We ran vdW-DF3-opt2 on orthorhombic ordered InAs$_{0.5}$P$_{0.5}$ (Imma) and found that its mean density of states in a window of roughly ±0.4 eV centred on E$_F$ is 0.472 states/eV per atom.